[LAK on r2SCAN geometries] am-InGaZnO₄, O atom (bonded to 1 In and 3 Zn; 2.93 Å from the defect) at an O vacancy holding one H (charge -1; as H on metal; the missing O was bonded to 2 Ga and 1 Zn; nearest metals Zn at 1.6 Å, Ga at 1.8 Å, Ga at 1.9 Å, Zn at 3.2 Å and In at 3.3 Å) (remark: such values missed their lab check; a learned potential made the glass; it may ionize in a larger cell; metals trap two of the electrons, and in HSE06 such forms are almost never as stable as charge +1): ¹⁷O quadrupole coupling constant (C_Q) = -1.81 MHz